PET-OMAD-S (machine-learned potential) predicts that TiW in Cmmm ((010) plane strained biaxially by +2%) has an average volume per atom of 16 Å^3/atom.

PBEsol predicts that MnFePtNi in Pmmm has an average volume per atom of 12 Å^3/atom.

r2SCAN predicts that Sn3Ge3Si6N16 in P1 has an average volume per atom of 12 Å^3/atom.

rev-vdW-DF2 gives WMoBi₂I₂ in P6̄m2 an average volume per atom of 25 Å^3/atom.